compound, case, functional, remark, average phonon-defect scattering rate at 2 THz [ns⁻¹], average phonon-defect scattering rate at 3 THz [ns⁻¹], average phonon-defect scattering rate at 4 THz [ns⁻¹], average phonon-defect scattering rate at 6 THz [ns⁻¹], average phonon-defect scattering rate at 8 THz [ns⁻¹], average phonon-defect scattering rate at 12 THz [ns⁻¹]
zinc-blende silicon carbide, "substitutional tungsten on the silicon site, defects of charge +2 at 1 × 10²⁰ cm⁻³, no scattering by free electrons or holes", HSE06 (partly with r2SCAN force constants) + T-matrix and Boltzmann transport, "the same calculation in r2SCAN missed its lab check on dopants that give free carriers; the defect's scattering is probably a little low; from a small supercell, whose images affect the defect strongly", 3.5, 44, 690, 150, 97, 95